OH-covered m-HfO2(001) with 7.6 nm⁻² bridge-bonded OH, after one-for-one Cl-for-OH exchange of 0.9 OH nm⁻², reaction OH(surface) + HCl(g) → Cl(surface) + H2O(g), 1.05 nm² cell / HSE06//r²SCAN+rVV10 (remark: not checked against measurements) / avg. reaction energy, zero to current coverage: 0.08 eV
hydroxylated wurtzite ZnO(0001) with 5.6 bridging OH per nm², after replacing 5.5 OH per nm² by Br, reaction OH(surface) + HBr(g) → Br(surface) + H2O(g), 1.08 nm² cell / r²SCAN+rVV10 (remark: not checked against measurements; the polar slab has an unscreened field) / avg. reaction energy, zero to current coverage: -1.13 eV / mean ΔE_rxn from 3.7 nm⁻² up to this coverage: -0.82 eV
initially bare amorphous Al2O3 surface at an adsorbed HCl coverage of 7.2 nm⁻², reaction HCl(g) → HCl(surface, split or whole), 1.11 nm² cell / RPA@PBEsol//r²SCAN+rVV10 (remark: not checked against measurements; a rebuilt layer, which a real surface needn't reach; one patch of a glass that a learned potential made) / avg. reaction energy, zero to current coverage: -1.13 eV
rearranged form of α-cristobalite SiO2(101) with NH2, after replacing 1.2 NH2 per nm² by Cl, reaction NH2(surface) + 1/2 Cl2(g) → Cl(surface) + 1/2 N2(g) + H2(g), 1.63 nm² cell / r²SCAN+rVV10 (remark: not checked against measurements; the surface is metastable, as it has a lower form) / avg. reaction energy, zero to current coverage: -0.27 eV
clean Pt(111) surface after uptake of 7.5 I atoms/nm², reaction 1/2 I2(g) → I(surface), 0.80 nm² cell / r²SCAN+rVV10 (remark: this method missed its lab check; a rebuilt layer, which a real surface needn't reach; r2SCAN+rVV10's magnetism here may be an artefact) / avg. reaction energy, zero to current coverage: -1.43 eV / mean ΔE_rxn from 5.0 nm⁻² up to this coverage: -0.53 eV
Si(100)-(2×1), with one Cl on each dimer atom, after replacing 3.4 Cl per nm² by F, reaction Cl(surface) + HF(g) → F(surface) + HCl(g), 1.18 nm² cell / HSE06//r²SCAN+rVV10 (remark: r2SCAN+rVV10 missed its lab check on metals) / avg. reaction energy, zero to current coverage: -0.20 eV / mean ΔE_rxn from 1.7 nm⁻² up to this coverage: -0.20 eV
F/O/Ru(0001) coadsorption system (23.8 F/nm² added to 1/4 ML of hcp-site O in a 2×2 pattern), reaction HF(g) → F(surface) + 1/2 H2(g), 1.01 nm² cell / RPBE//r²SCAN+rVV10 (remark: r2SCAN+rVV10 missed its lab check; a rebuilt layer, which a real surface needn't reach) / avg. reaction energy, zero to current coverage: 0.62 eV
initially bare Si0.5Ge0.5(100), with buckled dimers (p(2×2)), after adsorbing 6.5 F per nm², reaction HF(g) → F(surface) + 1/2 H2(g), 1.23 nm² cell / rev-vdW-DF2//r²SCAN+rVV10 (remark: r2SCAN+rVV10 missed its lab check on metals; a rebuilt layer, which a real surface needn't reach; one random arrangement of the alloy) / avg. reaction energy, zero to current coverage: -1.53 eV
HBr-covered AlN(10-10) (6.5 HBr/nm², initially bare), reaction HBr(g) → HBr(surface, split or whole), 0.93 nm² cell / rev-vdW-DF2//r²SCAN+rVV10 (remark: not checked against measurements) / avg. reaction energy, zero to current coverage: -2.82 eV / mean ΔE_rxn from 4.3 nm⁻² up to this coverage: -1.81 eV
clean Mo(100) surface after uptake of 15.2 F atoms/nm², reaction HF(g) → F(surface) + 1/2 H2(g), 0.79 nm² cell / RPBE//r²SCAN+rVV10 (remark: r2SCAN+rVV10 missed its lab check; r2SCAN+rVV10's magnetism here may be an artefact) / avg. reaction energy, zero to current coverage: -0.85 eV
fluorinated bixbyite In2O3(111) at 3.4 bridging F per square nanometre, following replacement of 1.1 O per square nanometre by 2 F apiece, reaction O(surface) + 2 HF(g) → 2 F(surface) + H2O(g), 1.78 nm² cell / rev-vdW-DF2//r²SCAN+rVV10 (remark: not checked against measurements) / avg. reaction energy, zero to current coverage: -1.16 eV / mean ΔE_rxn from 0.6 nm⁻² up to this coverage: -1.03 eV
clean Ir(111) surface after uptake of 7.9 Br atoms/nm², reaction 1/2 Br2(g) → Br(surface), 0.76 nm² cell / RPBE//r²SCAN+rVV10 (remark: r2SCAN+rVV10 missed its lab check) / avg. reaction energy, zero to current coverage: -0.87 eV / mean ΔE_rxn from 5.2 nm⁻² up to this coverage: -0.36 eV
rearranged NH2- and NH-terminated amorphous Si3N4 surface in which 3.4 NH2 groups per nm² have been replaced by fluorine, reaction NH2(surface) + HF(g) → F(surface) + NH3(g), 1.16 nm² cell / HSE06//r²SCAN+rVV10 (remark: not checked against measurements; its edge-sharing tetrahedra may be unusually reactive; one patch of a glass that a learned potential made) / avg. reaction energy, zero to current coverage: -0.91 eV / mean ΔE_rxn from 2.6 nm⁻² up to this coverage: -0.60 eV
initially bare TiN(100), after adsorbing 2.8 F per nm², reaction HF(g) → F(surface) + 1/2 H2(g), 0.71 nm² cell / RPBE//r²SCAN+rVV10 (remark: not checked against measurements) / avg. reaction energy, zero to current coverage: -1.39 eV
clean Al(110) surface after uptake of 17.8 Br atoms/nm², reaction Br(g) → Br(surface), 0.90 nm² cell / r²SCAN+rVV10 (remark: this method missed its lab check; a rebuilt layer, which a real surface needn't reach) / avg. reaction energy, zero to current coverage: -2.99 eV
OH-covered m-ZrO2(-111) with 4.5 nm⁻² bridge-bonded OH, after one-for-one Br-for-OH exchange of 0.8 OH nm⁻², reaction OH(surface) + 1/2 Br2(g) → Br(surface) + 1/2 O2(g) + 1/2 H2(g), 1.33 nm² cell / r²SCAN+rVV10 (remark: not checked against measurements) / avg. reaction energy, zero to current coverage: 1.21 eV
clean Cu(110) surface after uptake of 11.2 O atoms/nm², reaction O(g) → O(surface), 0.72 nm² cell / rev-vdW-DF2//r²SCAN+rVV10 (remark: r2SCAN+rVV10 missed its lab check; a rebuilt layer, which a real surface needn't reach; r2SCAN+rVV10's magnetism here may be an artefact) / avg. reaction energy, zero to current coverage: -4.77 eV
clean p(2×2)-reconstructed Ge(100) surface with asymmetric (buckled) dimers after uptake of 12.5 H atoms/nm², reaction 1/2 H2(g) → H(surface), 1.28 nm² cell / RPA@PBEsol//r²SCAN+rVV10 (remark: r2SCAN+rVV10 missed its lab check on metals; a rebuilt layer, which a real surface needn't reach) / avg. reaction energy, zero to current coverage: -0.21 eV
F-covered InP(110) at a coverage of 16.3 F atoms/nm², starting from the clean surface, reaction F(g) → F(surface), 1.47 nm² cell / rev-vdW-DF2//r²SCAN+rVV10 (remark: r2SCAN+rVV10 missed its lab check on metals; a rebuilt layer, which a real surface needn't reach) / avg. reaction energy, zero to current coverage: -4.45 eV
OH-terminated β-Ga2O3(010) (5.8 terminal and 5.8 bridging groups per nm²) after exchange of 8.7 OH groups per nm² for fluorine, reaction OH(surface) + HF(g) → F(surface) + H2O(g), 1.37 nm² cell / RPBE//r²SCAN+rVV10 (remark: not checked against measurements; a rebuilt layer, which a real surface needn't reach) / avg. reaction energy, zero to current coverage: -0.30 eV / mean ΔE_rxn from 5.8 nm⁻² up to this coverage: -0.16 eV